Calculated properties

α-quartz SiO2 in P3121 by DFT (PBEsol) → total energy with respect to the P6222 structure -9.96 meV per atom